Calculated properties

Q: What does PBEsol give for rhombohedral silver bifluoride (R3̄m)?
A: The mass density is 4.413 g/cm^3, the average nearest-neighbor distance ⟨dNN⟩ is 1.470 angstrom, the a is 3.691 angstrom and the average Ag-site bond length (6 nearest neighbors) is 2.444 angstrom.

Task: estimate the revTPSS result for hexagonal GePd₆Si₂ (P6̄2c).
Answer: N(E) within ~0.4 eV of EF 0.206 states/eV per atom

Q: What does PET-OMat-S (machine-learned potential) give for orthorhombic Al₄AsP₂Sb (Pmm2)?
A: The θD from elastic constants is 399.6 K.

Q: What does PBE give for tetragonal Co₆GaN₂Pd (P4/mmm) (+4.5% shear deformation between [110] and [001])?
A: The magnetic moment is 0.7 μB per atom.

Task: estimate the HSEsol result for stannite-type CZTSe (+1% biaxial strain parallel to (100)).
Answer: calculated VBM–CBM gap 0.4 eV
In experiments on unstrained Cu2ZnSnSe4 (I-4), the band gap is 1.0 eV (direct).

Task: estimate the rigid-ion Morse (force field) result for trigonal O₉Sr₃Ti₂Zr (P3̄m1) (under uniaxial strain of +3% in the [0001] direction, other dimensions fixed).
Answer: E_strain 10.51 meV/atom and σ (uniaxial, tension positive) 8.538 GPa

Q: What does PBE give for YIn2Al2N5 (Cm) (+1% uniaxial strain along [010])?
A: The volume per atom is 14 A^3/atom.

Task: estimate the PBE result for BiRuO3 (R3c) (+1.5% biaxial strain in the (0001) plane, other dimensions held).
Answer: N(E) within ~0.2 eV of EF 0.730 states/eV per atom, E_strain 6.987 meV/atom and average of the two in-plane principal stresses (tension taken as positive) 6.236 GPa

Q: What does HSEsol give for tetragonal Mg₄O₅Zn (I4/m)?
A: The calculated lowest direct bandgap is 5.266 eV.

Q: What does SevenNet-l3i5 (machine-learned potential) give for monoclinic Ge₃Si₅Sn₄ (Cm) (+2% biaxial strain parallel to (100))?
A: The volume per atom is 28 A^3/atom.

Q: What does r2SCAN give for monoclinic C₃Nb₂Ta (Cm)?
A: The average C-site bond length (6 nearest neighbors) is 2.272 angstrom.

Q: What does LAK give for orthorhombic manganese (Fmmm)?
A: The magnetic moment is 0.0 μB per atom.

Task: estimate the r2SCAN+rVV10 result for trigonal HfMoSe₂Te₂ (P3m1).
Answer: N(E) within ~0.2 eV of EF 0.300 states/eV per atom

Task: estimate the PBEsol result for trigonal As₅GaIn₅Sb (P3m1).
Answer: ΔHf -0.2 eV/atom

Task: estimate the HSE06@PBE result for a 2D sheet of germanium monosulfide (in the GeSe lattice).
Answer: valence band maximum below the vacuum level 5.4 eV

Q: What does BLYP give for 3C-silicon carbide (F4̄3m)?
A: The calculated VBM–CBM gap is 1.7 eV.
As measured, it has a band gap of 2.36 eV (3C, approximate).

Task: estimate the SCAN result for monoclinic Pd₂Si₄TiZr (Pm) (+1% biaxial strain parallel to (100)).
Answer: N(E) within ~0.2 eV of EF 0.272 states/eV per atom

Q: What does PBE give for orthorhombic AuSbSn₈ (C222) (+0.75% biaxial strain parallel to (001))?
A: The a is 6.718 angstrom, the lattice parameter b is 12.60 angstrom, the unit-cell edge length c is 6.738 angstrom, the mass density is 7.384 g/cm^3, the average nearest-neighbor distance ⟨dNN⟩ is 2.956 angstrom and the shortest center-to-vertex distance in the Au coordination polyhedron is 2.929 angstrom.

Q: What does LDA give for TaW2HfS8 (P-6m2) (remark: doubtful: it includes the strain energy of another functional's geometry)?
A: The ΔHf is -1.1 eV/atom.

Task: estimate the GFN1-xTB (tight binding) result for trigonal B₂NP (P3m1) (-1% biaxial strain parallel to (112̄0)) (remark: without LO-TO splitting).
Answer: ω_max(Γ) 965 cm^-1

Task: estimate the PBE result for orthorhombic MoSi₄W (Cmmm).
Answer: a 4.557 angstrom, lattice parameter b 7.871 angstrom, unit-cell edge length c 4.560 angstrom, mass density 7.963 g/cm^3 and average nearest-neighbor distance ⟨dNN⟩ 2.608 angstrom

Task: estimate the r2SCAN result for rhombohedral Cl₆Cs₂LiSc (R3̄m).
Answer: hole effective mass (harmonic mean over directions) 1.762 mₑ

Task: estimate the HSE06 result for c-boron arsenide.
Answer: calculated lowest direct bandgap 4.099 eV
In experiments on BAs (F-43m), the smallest direct gap is 4.12 eV (298 K, ellipsometry).

Q: What does LDA give for trigonal C₃SiSn₄ (P3m1) (remark: doubtful: it includes the strain energy of another functional's geometry)?
A: The ΔHf is 1.0 eV/atom.